Calculated properties

Task: estimate the PET-OMat-S (machine-learned potential) result for the Pd3Ag(1 0 0) surface [I4/mmm] (5.8 Å slab).
Answer: surface energy 1.37 J/m²